gallium tantalate [C2/m], (100) face, 12.0 Å thick film
functional: r²SCAN
electron affinity (EA): 2.70 eV